DFT results

DFT-PBEsol predicts that SnZn2SiO6 [R3, no. 146] (constrained to the Zn2SnGeO6 lattice) has a mean nearest-neighbour distance of 1.901 Å and a ⟨d⟩ from the Si site to its 6 NNs of 1.846 Å.

DFT-PBE gives w-aluminum nitride (-1.5% biaxial strain in (0001), no Poisson relaxation) a mean nearest-neighbour distance of 1.880 Å, a shortest N–neighbor distance in the first coordination shell of 1.880 Å and a distance from N to its farthest first-shell neighbor of 1.900 Å.

DFT-PBEsol gives a free-standing 2D crystal of NbSSe a mean nearest-neighbour distance of 2.500 Å, a vertical distance between the top and bottom atoms of 3.223 Å, an a-axis lattice constant of 3.361 Å and a ⟨d⟩ from the Nb site to its 6 NNs of 2.524 Å.

DFT-PBE gives ZrMoO5 [Pm] (+1% biaxial strain in the (010) plane, other dimensions held) a mean nearest-neighbour distance of 1.894 Å, a shortest Mo–neighbor distance in the first coordination shell of 1.776 Å and a distance from Mo to its farthest first-shell neighbor of 2.266 Å.

DFT-PBEsol predicts that Fe2CoNi intermetallic [Pmmm, no. 47] (+3% biaxial strain in (100), no Poisson relaxation) has a mean nearest-neighbour distance of 2.480 Å, a shortest Ni–neighbor distance in the first coordination shell of 2.480 Å and a distance from Ni to its farthest first-shell neighbor of 2.572 Å.

DFT-PBEsol predicts that BaMoP2O8 [C2/m] (+2% uniaxial strain along [001], other dimensions held) has a mean nearest-neighbour distance of 1.683 Å, a shortest Ba–neighbor distance in the first coordination shell of 2.819 Å and a distance from Ba to its farthest first-shell neighbor of 3.162 Å.

DFT-PBE predicts that the potassium sodium silver chloride K4NaAgCl6 [Cmmm, no. 65] (shear strain of +1.12% between the [010] and [001] directions) has a mean nearest-neighbour distance of 2.901 Å, a shortest Ag–neighbor distance in the first coordination shell of 2.724 Å and a distance from Ag to its farthest first-shell neighbor of 2.724 Å.

DFT-PBEsol predicts that ordered Ge1.5Si1.5N4 [Pm, no. 6] (+1% [001] uniaxial strain, lateral dimensions fixed) has a mean nearest-neighbour distance of 1.774 Å, a shortest Ge–neighbor distance in the first coordination shell of 1.824 Å and a distance from Ge to its farthest first-shell neighbor of 1.887 Å.

DFT-PBEsol predicts that W2O3Se3 [Cmm2] (on the lattice of W2O3S3) has a mean nearest-neighbour distance of 2.014 Å and a mean first-shell distance at the Se site of 2.394 Å.

DFT-PBE predicts that V4AlC3 [P63/mmc] (on the lattice of Nb4AlC3) has a mean nearest-neighbour distance of 2.250 Å and a mean first-shell distance at the V site of 2.163 Å.

DFT-r2SCAN predicts that Mg2GeTiO6 [Cc, no. 9] (constrained to the Mg2GeSiO6 lattice) has a mean nearest-neighbour distance of 1.795 Å and a ⟨d⟩ from the Ti site to its 4 NNs of 1.800 Å.

DFT-PBE predicts that hexagonal MnNiGe [P63/mmc] (-3% biaxial strain in the (0001) plane, other dimensions held) has a mean nearest-neighbour distance of 2.402 Å, a shortest Ge–neighbor distance in the first coordination shell of 2.288 Å and a distance from Ge to its farthest first-shell neighbor of 2.639 Å.

DFT-PBEsol predicts that trigonal tellurium (remark: doubtful) has a mean nearest-neighbour distance of 2.928 Å.

DFT-r2SCAN gives Al4NiRhRuCu [Pmm2, no. 25] (shear strain of +2.25% between the [100] and [010] directions) a mean nearest-neighbour distance of 2.518 Å, a shortest Cu–neighbor distance in the first coordination shell of 2.526 Å and a distance from Cu to its farthest first-shell neighbor of 2.991 Å.

DFT-PBEsol gives TiC (titanium carbide) [Fm-3m, no. 225] (constrained to the HfC lattice) a mean nearest-neighbour distance of 2.302 Å and a ⟨d⟩ from the Ti site to its 6 NNs of 2.302 Å.

DFT-PBE predicts that a free-standing 2D crystal of Sb2S3 (antimony trisulfide) (ε = +1.6% along the shortest lattice translation, zero transverse strain) has a mean nearest-neighbour distance of 2.721 Å, a vertical distance between the top and bottom atoms of 6.461 Å, a shortest S–neighbor distance in the first coordination shell of 2.673 Å and a distance from S to its farthest first-shell neighbor of 2.916 Å.

DFT-PBE predicts that TlCsAs2F12 [P-1, no. 2] (-3.6% biaxial strain in (001), no Poisson relaxation) has a mean nearest-neighbour distance of 1.932 Å, a shortest Tl–neighbor distance in the first coordination shell of 2.992 Å and a distance from Tl to its farthest first-shell neighbor of 3.142 Å.

rev-vdW-DF2 gives SnGe3Se3Te [Pm] (+1.5% uniaxial strain along [010], other dimensions held) a mean nearest-neighbour distance of 2.640 Å, a shortest Te–neighbor distance in the first coordination shell of 2.792 Å and a distance from Te to its farthest first-shell neighbor of 2.832 Å.

DFT-PBEsol gives a free-standing 2D crystal of ordered W0.5Mo0.5Te2 (biaxial strain ε∥ = +2%) a mean nearest-neighbour distance of 2.729 Å, a vertical distance between the top and bottom atoms of 4.084 Å, a shortest W–neighbor distance in the first coordination shell of 2.687 Å and a distance from W to its farthest first-shell neighbor of 2.886 Å.

DFT-PBE predicts that L10 PtZn [P4/mmm] (+1% biaxial strain in the (001) plane, other dimensions held) has a mean nearest-neighbour distance of 2.704 Å, a shortest Pt–neighbor distance in the first coordination shell of 2.704 Å and a distance from Pt to its farthest first-shell neighbor of 2.907 Å.

DFT-PBE gives the strontium ruthenium niobium oxide Sr2RuNbO6 [P4/mmm, no. 123] (+1.6% biaxial strain in (110), no Poisson relaxation) a mean nearest-neighbour distance of 2.156 Å, a shortest Nb–neighbor distance in the first coordination shell of 1.979 Å and a distance from Nb to its farthest first-shell neighbor of 2.033 Å.

DFT-PBEsol predicts that NiRh2 intermetallic [I4/mmm, no. 139] (constrained to the NiCu2 lattice) has a mean nearest-neighbour distance of 2.455 Å and a ⟨d⟩ from the Rh site to its 12 NNs of 2.506 Å.

PBE+D3(BJ) gives SnZrAs2I2 [P2/m, no. 10] (+3% biaxial strain in (100), no Poisson relaxation) a mean nearest-neighbour distance of 2.793 Å, a shortest Zr–neighbor distance in the first coordination shell of 2.721 Å and a distance from Zr to its farthest first-shell neighbor of 2.932 Å.

DFT-PBEsol predicts that the zirconium tantalum cobalt silicide Zr2TaCo2Si3 [Cmc21, no. 36] (+1.6% biaxial strain in (001), no Poisson relaxation) has a mean nearest-neighbour distance of 2.432 Å, a shortest Zr–neighbor distance in the first coordination shell of 2.634 Å and a distance from Zr to its farthest first-shell neighbor of 3.395 Å.